1. interface diffusion of F along the Ir(111)‖3C-SiC(111) coincidence interface (Si-terminated 3C-SiC), lattices matched 4:3 by surface cells, in-plane rotation 30°, SiC lattice strained to fit by 1.9% and 1.9%: r²SCAN (remark: this method missed its lab check; an idealized interface) E_m of the substitutional F–Ir vacancy pair along [1̄01] 3.01 eV, E_m of the substitutional F–Ir vacancy pair along [12̄1] 3.01 eV, interstitial F migration energy along [1̄01] 0.89 eV, interstitial F migration energy along [12̄1] 0.89 eV